Simulation summary

| Crystal | Symmetry | Case | Theory | Remark | Result |
|---|---|---|---|---|---|
| Sc4AsS3(100) | I4/mmm | 10.4 Å thick | HSE06 | doubtful: it includes the strain energy of another functional's geometry | surface energy 0.60 J/m2 |
| InAl2NP2 | Imm2 | - | PBEsol | - | calculated energy gap 0.84 eV |
| LaAu2Zn2(100) | I4/mmm | 8.2 Å thick | r2SCAN | - | workfunction 3.64 eV |
| Nb3In | P4/mmm | - | r2SCAN | - | DOS near E_F (about ±0.2 eV) 0.602 states/eV per atom |
| TaCoNiSi3 | R3m | As substituting for Si (next to 3 Co and 1 Ni), 1 in 12 | PBEsol | - | DOS near E_F (about ±0.4 eV) 0.350 states/eV per atom |
| AgNCO | P21/m | - | HSE06+D3 | - | calculated minimum direct energy gap 4.649 eV |
| ordered In0.2Ga0.8P0.8As0.2(11-20) | R3m | 3.9 Å thick | PBEsol | - | EA 3.76 eV |
| La3Te2S | P-3m1 | point defect La(i)[0], supercell size: 24 atoms | vdW-DF-C09 | - | DOS near E_F (about ±0.4 eV) 0.603 states/eV per atom |
| Ta2Mo3 | R-3m | - | AM05 | doubtful: it includes the strain energy of another functional's geometry | heat of formation -0.17 eV/atom |
| Zr3Ti3Ge2Si(10-10) | P-62m | 18.2 Å thick | optPBE-vdW | - | workfunction 3.75 eV |
| ordered In0.5Ga0.5P0.75Sb0.25 | Pm | point defect As(Sb), substituted fraction x = 1/4 | PBEsol | - | substitutional energy -0.85 eV |
| Pd2NiGe4 | R-3m | - | PBEsol | without LO-TO splitting | ω_max(Γ) 286 cm⁻¹ |
| Ga7P2As4Sb | R3m | point defect Si(Ga) (site 3 of 7), substituted fraction x = 1/21 | mBEEF | doubtful: it includes the strain energy of another functional's geometry | substitutional energy 1.31 eV |
| hP12-WB2 | P6_3/mmc | point defect Se(B) (site 3 of 3), substituted fraction x = 1/32 | HSE06 | - | substitutional energy 4.80 eV |
| Y2RhSi2 | - | (100) film, about 13 Å thick (on the ordered crystal's own axes), with La for the outermost Y | N12 | - | workfunction 2.54 eV |
| ZrHg | P4/mmm | point defect Hf(Zr), substituted fraction x = 1/16 | r2SCAN | - | lattice parameter a 3.152 angstrom; unit-cell edge length c 4.257 angstrom; mean distance between the dopant and its 12 nearest neighbours 3.097 angstrom; lattice volume change on a per-atom basis -0.171 % |